DFT results

OH-terminated α-cristobalite SiO2(101) with 4.9 single Si-OH groups per nm², band of the O-H stretch of OH bonded to Si (one mode per cell) at the reacting site before the step Ga-O-H* + HfCl4 → Ga-O-HfCl3* + HCl (earlier: GaMe3 binds at O-H and loses Me as CH4, then H2O replaces the grafted group's Me with OH, releasing CH4 (twice)), 1.6 nm² cell
functional: r2SCAN+rVV10
remark: such values missed their lab check in r2SCAN+rVV10
harmonic wavenumber: 3813 cm-1
anharmonic wavenumber (Morse estimate): 3627 cm-1
harmonic wavenumber with D in place of H: 2777 cm-1